Computed values

Crystal  System  Theory  Remark  Result
H-terminated Si(001)-(2×1)  band of the wag of SiH2 bonded to two Si (2 modes per cell) at the reacting site before the step H* + H* → H2(g) (with both atoms from the first of two neighbouring top atoms that aren't dimerised (SiH-H and SiH-H); each site atom also has an outer H), simulation cell of 2.4 nm²  PBEsol  not checked against measurements; rough, from few k-points  infrared band strength per cell, summed over the two in-plane axes 1600 km/mol
OH-terminated amorphous SiO₂ (4.1 OH nm⁻²)  band of the skeletal bend at CH bonded to two C and Hf (mixed with the skeletal bend at Hf bonded to five C, two N and O; bend of CH bonded to two C and Hf; the higher in wavenumber of 2 such; 2 modes per cell) at the reacting site before the step O-H* + O-Hf(C5H5)(NMe2)2* → (O)2Hf(C5H5)(NMe2)* + HNMe2 (earlier: HfCp(NMe2)3 binds at O-H and loses NMe2 as HNMe2), simulation cell of 1.5 nm²  rev-vdW-DF2  not checked against measurements; one small patch, and a learned potential made the glass  surface-normal component of the infrared intensity per cell 0.0 km/mol